Computed values

[PET-OMat-S (machine-learned potential)] PdNi3Ge2 in P4mm: incompressibility = 162 GPa
[DFT-PBEsol] PbTa2O6 (lead metatantalate) in C2/m: incompressibility = 99 GPa
[DFT-PBEsol] Ba2Sr2P2O in I4/mmm: incompressibility = 51 GPa
[DFT-HSE06] Lu2Ge2O7 (lutetium pyrogermanate) in C2/m: incompressibility = 142 GPa
[PET-OMAD-S (machine-learned potential)] CaTl2Te4 in Cccm: incompressibility = 28 GPa
[DFT-r2SCAN] HfGeO4 in I41/amd: incompressibility = 226 GPa; vs expt.: HfGeO4 (I41/a): bulk modulus 242 GPa
[DFT-PBEsol] Zn5Ag in P-62m: incompressibility = 104 GPa
[EAM (force field)] PdNiTi4 in Cmmm: incompressibility = 126 GPa
[DFT-HSE06] Zr8RhNi3 in P422: incompressibility = 128 GPa
[DFT-r2SCAN] monoclinic silver carbonate, 4 GPa: incompressibility = 94 GPa
[PET-OMat-S (machine-learned potential)] Ga2Hf2La in I4/mmm: incompressibility = 75 GPa
[MACE-MPA-0 (machine-learned potential)] Sr2ScAuO6 in Fm-3m: incompressibility = 140 GPa
[DFT-PBEsol] Y2SeS2 in C2/m: incompressibility = 49 GPa
[GAM] AuRb2I in R-3m: incompressibility = 10 GPa
[DFT-PBEsol] CdZnSr2O2Se2 in Cm: incompressibility = 58 GPa
[rVV10] MoHfS4 in Pm: incompressibility = 50 GPa
[MACE-MPA-0+D3(BJ) (machine-learned potential)] IrCdRbBr6 in P312: incompressibility = 15 GPa
[DFT-PBEsol] Ca2Li3Ga in Cm: incompressibility = 23 GPa
[PET-MAD-S 1.6 (machine-learned potential)] LuGe2TaO8 in I-4: incompressibility = 213 GPa
[SevenNet-0 (machine-learned potential)] TiTa2B6 in P6/mmm: incompressibility = 309 GPa
[DFT (LDA)] ordered Ga0.5Al0.5Sb in Pmn2_1: incompressibility = 56 GPa
[MACE-MPA-0 (machine-learned potential)] FeV5 in P4/mmm: incompressibility = 202 GPa
[PET-OMat-S (machine-learned potential)] GaAu3Sb2 in I4/mmm: incompressibility = 67 GPa
[DFT-PBEsol] InPS2Se2 in P1: incompressibility = 20 GPa
[SevenNet-l3i5+D3(BJ) (machine-learned potential)] NbOIBr2 in C2: incompressibility = 17 GPa
[DFT-PBEsol] Al2Y2Sc3N7 in R-3m: incompressibility = 204 GPa
[PET-OMAD-S (machine-learned potential)] BSi2Bi in I-42d: incompressibility = 87 GPa
[DFT-PBEsol] NbV3Fe4Sb4 in P-43m: incompressibility = 179 GPa
[MACE-MPA-0 (machine-learned potential)] GaCuNaBO4 in I-4: incompressibility = 116 GPa
[DFT-PBEsol] MoNb5 in Cmmm: incompressibility = 195 GPa
[PET-MAD-S 1.6 (machine-learned potential)] ordered Zr2Se0.75S0.25 in Imm2: incompressibility = 102 GPa
[DFT-PBEsol] Mo2Hf2C3N in Pmmm: incompressibility = 271 GPa